DFT results

| Crystal | Case | Functional | Remark | Result |
|---|---|---|---|---|
| rutile TiO2 with 2 Al for Ti and 1 O vacancy in 8 formula units | lowest arrangement found, (101) film at +2% biaxial strain, space group P1 | r²SCAN+rVV10 | not checked against measurements | average distance from Al to its bonded neighbors 1.886 Å; shortest Al bond length 1.780 Å; effective coordination number (ECoN) of Al 5.4; maximum atomic displacement of Al relative to its ideal position 0.28 Å; average distance from Ti to its bonded neighbors 1.932 Å; shortest Ti bond length 1.750 Å |
| 180° DW on (21-30) in wurtzite-type AlN | an IDB* with a kink every 2½ cells, whose step moves those kinks, at +3% biaxial strain across the polar axis | r²SCAN+rVV10 | - | mean bond distance around Al atoms in the domain interior 1.918 Å; mean Al bond length at the domain wall 1.914 Å; ⟨d(Al)⟩, saddle point of wall motion 1.921 Å |